With r2SCAN+D4, we obtain for the (01-18) surface plane of As2TeSe2 (R-3m, rhombohedral) a surface energy γ of 0.29 J/m^2.
With hybrid DFT (HSE06), we obtain for MgNi4MnO7 (C2/m, monoclinic) (remark: the magnetic order is undecided) a total magnetic moment per atom of 0.23 Bohr magnetons per atom.
With r2SCAN+rVV10, we obtain for VSbP (Pmma, orthorhombic) a volumetric mass density of 5.82 g/cc, an energy relative to competing phases of 182 meV atom⁻¹, an E_coh of 4.20 eV/atom and a density of states at the Fermi level of 0.46 per eV per atom.
Calculations on TlAuSe2 (P4/mbm, tetragonal) with DFT (r2SCAN) yield a total magnetic moment per atom of 0.00 Bohr magnetons per atom.
With DFT (r2SCAN), we obtain for MoCoPt2 (P63/mmc, hexagonal) a maximum local magnetic moment of 1.25 Bohr magnetons, a J_s of 0.00 T, a magnitude of the spin polarization at the Fermi level of 0.00 % and an energy change from FM to the most stable non-FM ordering of -45 meV per magnetic atom.
Calculations on LiAgAt2 (P-421m, tetragonal) with DFT (r2SCAN) yield a volumetric mass density of 6.93 g/cc and an energy relative to competing phases of 42 meV atom⁻¹.
With r2SCAN+rVV10, we obtain for ZnInSbTe (R3m) a compression modulus of 43 GPa.
With DD-r2SCANH with spin-orbit coupling, we obtain for Tl3In2O5(OH)5 (Pm, monoclinic) a difference between the lowest direct and fundamental band gaps (E_dir − E_g) in DD-r2SCANH of 0.00 eV.
With r2SCAN+U, we obtain for LiMnMoO4F (Cc) a maximum local magnetic moment of 4.18 Bohr magnetons, a J_s of 0.00 T and an energy change from FM to the most stable non-FM ordering of -17 meV per magnetic atom.
Calculations on La2WO5(O2) (P3, trigonal) with r2SCAN+rVV10 yield a volumetric mass density of 7.06 g/cc, an energy relative to competing phases of 57 meV atom⁻¹ and an E_coh of 6.62 eV/atom.
Calculations on Ba3Mn4Zn4As4Te5 (P-4m2, tetragonal) with hybrid DFT (HSE06) yield a computed minimum direct energy gap of 1.24 eV and a computed E_g^SOC of 1.14 eV.
Calculations on LaCo2As3 (P21, monoclinic) with r2SCAN+rVV10 (remark: the magnetic order is undecided) yield a maximum local magnetic moment of 0.97 Bohr magnetons, a J_s of 0.07 T, a magnitude of the spin polarization at the Fermi level of 14 % and an energy change from FM to the most stable non-FM ordering of 0.0 meV per magnetic atom.
Calculations on Cr8FeSi3 (P42/mmc, tetragonal) with DFT (r2SCAN) yield a computed electronic band gap of 0.00 eV.
With DFT (r2SCAN), we obtain for Ca2CuFeO3S (P4/nmm, tetragonal) a modulus of rigidity (G) of 54 GPa and an elastic modulus of 140 GPa.
With r2SCAN+rVV10, we obtain for Co3TiS5 (C2/m, monoclinic) a ΔE_f of -0.83 eV/atom.
With DFT (r2SCAN), we obtain for WIr3Si4 (P21/m, monoclinic) a volumetric mass density of 12.40 g/cc, an E_coh of 6.55 eV/atom and a density of states at the Fermi level of 0.364 per eV per atom.